{"compound": "the gas-phase dissociation ZnHMe → ZnMe + H", "method": "r²SCAN-D4//ωB97X-D3(BJ)", "remark": "not checked against measurements", "energy required to break the bond at T = 0 K [eV]": 3.30}
{"compound": "H atom loss from gaseous P(O)H to form PO", "method": "PBE0-D3(BJ)//ωB97X-D3(BJ)", "remark": "not checked against measurements", "energy required to break the bond at T = 0 K [eV]": 2.68}
{"compound": "reaction MoO2(NH2)2(g) → MoO2(NH2)(g) + NH2(g)", "method": "ωB97M-V//ωB97X-D3(BJ)", "remark": "not checked against measurements", "energy required to break the bond at T = 0 K [eV]": 3.72}
{"compound": "the gas-phase dissociation MoOBr4 → MoBr4 + O", "method": "r²SCAN-D4//ωB97X-D3(BJ)", "remark": "not checked against measurements", "energy required to break the bond at T = 0 K [eV]": 4.87}